{"compound": "film of BaF2(110) [Fm-3m] on BaZrN2(001) [P4/nmm]", "method": "r2SCAN+rVV10", "work of separation [J/m²]": 0.90, "shortest distance across [Å]": 2.64, "interface dipole [eV]": 0.06}
{"compound": "C2/m CuAl(10-1) on F-43m AlP(100)", "method": "r2SCAN+rVV10", "remark": "this method failed a lab check: work of separation", "work of separation [J/m²]": 1.77}
{"compound": "film of Pb3Ta on amorphous HfO2", "method": "r²SCAN", "remark": "a learned potential made the glass; this method failed a lab check: effective work function on HfO₂", "effective work function [eV]": 4.060}
{"compound": "film of Ti2C(111) [Fd-3m] on Ba5Nb4O15(0001) [P-3m1]", "method": "r2SCAN+rVV10", "remark": "this method failed a lab check: work of separation", "work of separation [J/m²]": 2.15}
{"compound": "film of Lu3Ga on amorphous Al2O3", "method": "r²SCAN", "remark": "a learned potential made the glass", "work function of the parted electrode [eV]": 3.064, "unrelaxed work of separation [J/m²]": 3.716}
{"compound": "PdCoO2 on BeTe(001)", "method": "r2SCAN with HSE06 band edges", "remark": "this method failed a lab check: a barrier's change between two contacts on one III–V crystal; this method failed a lab check: a barrier's change between two nitrides or other such compounds on Si or Ge", "electron barrier [eV]": 2.15, "hole barrier [eV]": 0.26}
{"compound": "Si(110)–NiSi2 interface, with Te segregation", "method": "r²SCAN", "interface energy [J/m²]": 1.07}
{"compound": "film of Nb3Sn(110) [Pm-3n] on Dy2O3(110) [Ia-3]", "method": "r2SCAN+rVV10", "shortest distance across [Å]": 1.97, "interface dipole [eV]": 1.82}
{"compound": "Al(111) on GaN(11−20) (wurtzite structure)", "method": "r2SCAN+rVV10", "remark": "this method failed its lab check", "work of separation [J/m²]": 1.90, "work of adhesion (at most twice the metal's surface energy) [J/m²]": 1.90, "contact angle [degrees]": 32}
{"compound": "amorphous Hf0.8In0.2O1.9 on GaN", "method": "r2SCAN with hybrid band edges", "remark": "a learned potential made the glass", "hole barrier [eV]": 1.188}
{"compound": "film of CdS(11-20) [P6_3mc] on BN(0001) [P6_3/mmc]", "method": "r2SCAN+rVV10", "work of separation [J/m²]": 0.25, "shortest distance across [Å]": 3.28, "interface dipole [eV]": 0.28}
{"compound": "Re(0001) on InTaO4(−111) (wolframite structure)", "method": "r2SCAN+rVV10 with HSE06 band edges", "electron barrier [eV]": 2.08}